Computed values

formula  space group  theory  DOS within ~0.2 eV of EF [states/eV per atom]  spin polarisation of the electronic states near the Fermi level [%]  maximum local spin moment [μB]
Ru2PtCuAl2  P-4m2  PBEsol  1.145  -20.91  0.517